Computed values

Q: What does strained cells' levels (r2SCAN, without spin-orbit coupling) give for Cu3TiTe3I [R3m] (temperature: 300, bands: hse06, carriers: electrons, doping: 19)?
A: The CBM deformation potential E_def is 0.9 eV.

Task: estimate the strained cells' levels (r2SCAN, without spin-orbit coupling) result for Sr3SnI2 [C2/c].
Answer: CBM deformation potential E_def 2.8 eV